formula & symmetry & system & theory & result \\
\hline
Ca4 Co2 N4 Sr1 & #130 & - & r2SCAN shifted to the HSE06 gap & calculated energy difference ΔE (absorption onset minus band gap) 0.04 eV; E$_{onset}$ (direct absorption, α = 10/μm) 2.10 eV; absorption coefficient at 589 nm from direct transitions 10 per μm; ideal solar cell efficiency for a 0.5 μm thick absorber with direct absorption only 26.8 % \\
As6 Sc5 Zr1 & #12 & - & r2SCAN meta-GGA & shear modulus μ 65.8 GPa; elastic modulus 161 GPa; negative ratio of transverse to axial strain 0.23; theoretical density 5.19 g/cm3; bulk modulus −V(∂P/∂V) 97.7 GPa; A$_U$ 0.41 \\
Hg2 I2 Pb1 S2 & #127 & - & r2SCAN+rVV10 & ab-plane hole mass 3.4 m0; hole effective mass along the c axis 0.82 m0 \\
Br4 Fe1 K2 & #2 & - & r2SCAN+U+rVV10 shifted to the HSE06 gap & n(589 nm) at 17° from the b axis 1.73; index of refraction at 589 nm approximately perpendicular to the bc-plane 1.75; refractive index at 589 nm at 18° to the c axis 1.76 \\
B4 F2 H5 Na1 O8 & #2 & - & r2SCAN meta-GGA & volume per atom 10.0 Å³/atom \\
Cs2 Li2 O4 Pu1 & #12 & - & r2SCAN+U & largest sphere-integrated spin magnetic moment 3.57 μ_B \\
Mn2Fe3Ga3 & Pmmm & - & r2SCAN meta-GGA & volume-specific absorption cross-section σ$_{abs}$/V of a small sphere in H₂O (400–700 nm) 17 μm²/μm³; volume-specific absorption cross-section σ$_{abs}$/V of a small sphere in H₂O (700–1350 nm) 5.7 μm²/μm³ \\
Sr2AlZrS5 & Cmc21 & - & r2SCAN meta-GGA & N_4d(E$_F$) of Sr in states/(eV·Sr atom) 0.089; N_3p(E$_F$) of Al in states/(eV·Al atom) 0.013; N_4d(E$_F$) of Zr in states/(eV·Zr atom) 1.66; N_3p(E$_F$) of S in states/(eV·S atom) 0.054 \\
Ce3 N1 S3 & #62 & - & r2SCAN meta-GGA & formation enthalpy -2.28 eV per atom \\
Ag2 Al1 Zn8 & #12 & - & r2SCAN meta-GGA & per-atom electron population of the occupied Ag(4d) states 9.9; normalized first moment of the occupied Ag 4d projected density of states about E$_F$ -5.65 eV; per-atom electron population of the occupied Zn(3d) states 10; normalized first moment of the occupied Zn 3d projected density of states about E$_F$ -7.99 eV; per-atom electron population of the occupied Al(3p) states 3.5; normalized first moment of the occupied Al 3p projected density of states about E$_F$ -4.29 eV \\
Co1 Fe6 Ir1 & #65 & recoil-free γ-ray resonance absorption by iridium-193 & r2SCAN meta-GGA & Ir isomer shift relative to Ir metal 1.01 mm/s \\
Ag2SnGeBr6 & R3 & - & HSE06 hybrid DFT & calculated band gap 2.95 eV \\